## K3AuSn4 (Pmmn)
r²SCAN results
net magnetization: 0.00 μ_B/atom

## monoclinic Y2PtSn (P21/m)
r2SCAN+rVV10 results
net magnetization: 0.00 μ_B/atom